Simulation summary

compound; system; method; remark; result
free pair of neutral molybdenum and iodine atoms; lowest-energy state found, zero impact parameter, as a function of c.m. collision energy; scalar-relativistic Hartree-Fock; not checked against measurements; "distance of closest approach at 1 eV 2.178 Å; distance of closest approach at 3 eV 2.061 Å; distance of closest approach at 10 eV 1.843 Å; distance of closest approach at 30 eV 1.582 Å; distance of closest approach at 100 eV 1.265 Å; distance of closest approach at 300 eV 0.978 Å"
free pair of neutral lithium and tellurium atoms; lowest-energy state found, zero impact parameter, as a function of c.m. collision energy; scalar-relativistic MP2; not checked against measurements; "distance of closest approach at 1 eV 1.716 Å; distance of closest approach at 3 eV 1.580 Å; distance of closest approach at 10 eV 1.332 Å; distance of closest approach at 30 eV 1.045 Å; distance of closest approach at 100 eV 0.765 Å; distance of closest approach at 300 eV 0.542 Å"
free pair of neutral magnesium and nickel atoms; lowest-energy state found, zero impact parameter, as a function of c.m. collision energy; scalar-relativistic MP2; not checked against measurements; "distance of closest approach at 100 eV 0.868 Å; distance of closest approach at 300 eV 0.648 Å; distance of closest approach at 1000 eV 0.4344 Å; distance of closest approach at 3000 eV 0.2875 Å"
free pair of neutral zinc and xenon atoms; lowest-energy state found, zero impact parameter, as a function of c.m. collision energy; scalar-relativistic r2SCAN; not checked against measurements; "distance of closest approach at 1000 eV 0.648 Å; distance of closest approach at 3000 eV 0.4618 Å"
free pair of neutral nickel and selenium atoms; lowest-energy state found, zero impact parameter, as a function of c.m. collision energy; scalar-relativistic r2SCAN; not checked against measurements; "distance of closest approach at 1 eV 1.601 Å; distance of closest approach at 3 eV 1.540 Å; distance of closest approach at 10 eV 1.407 Å; distance of closest approach at 30 eV 1.224 Å; distance of closest approach at 100 eV 0.994 Å; distance of closest approach at 300 eV 0.790 Å"
free pair of neutral bromine and krypton atoms; lowest-energy state found, zero impact parameter, as a function of c.m. collision energy; scalar-relativistic ωB97M-V; not checked against measurements; "distance of closest approach at 1000 eV 0.620 Å; distance of closest approach at 3000 eV 0.4349 Å"
free pair of neutral silver and bismuth atoms; lowest-energy state found, zero impact parameter, as a function of c.m. collision energy; scalar-relativistic MP2; not checked against measurements; "distance of closest approach at 300 eV 1.025 Å; distance of closest approach at 1000 eV 0.768 Å"
free pair of neutral bromine and osmium atoms; lowest-energy state found, zero impact parameter, as a function of c.m. collision energy; scalar-relativistic r2SCAN; "not checked against measurements; lacks spin-orbit coupling, which matters here"; "distance of closest approach at 1 eV 1.811 Å; distance of closest approach at 3 eV 1.744 Å; distance of closest approach at 10 eV 1.606 Å; distance of closest approach at 30 eV 1.413 Å; distance of closest approach at 100 eV 1.161 Å"